## Si at a Σ = 19 (116)[1-10] symmetric tilt GB in body-centred cubic W, W substitutional site, 0.9 Å off the boundary plane, 1 solute/0.62 nm²
r2SCAN meta-GGA results
remark: this method missed its lab check
segregation energy from a substitutional site in bulk W (negative if bound): -1.91 eV

## Ge [No. 227], ordered alloy with Zn on 1 of 16 Ge sites, neutral Ge15Zn supercell, space group F-43m, (111)[11-2] shear, all other stress components relaxed
HSE06 on r2SCAN geometries results
remark: not checked against measurements; a rough estimate, from a coarse k-mesh; earlier instabilities weren't tested
ideal shear strength (estimated at r2SCAN's peak strain): 5.69 GPa